{"formula": "trigonal MoCl6", "sg": "P-31m", "case": "under 1 GPa", "xc": "TASK", "CBM effective mass [m₀]": 1.18}
{"formula": "tetragonal Hf2Ni2AlAs", "sg": "I-42d", "case": "under uniaxial strain of +2% in the [001] direction, other dimensions fixed", "xc": "r2SCAN", "remark": "doubtful", "CBM effective mass [m₀]": 0.54}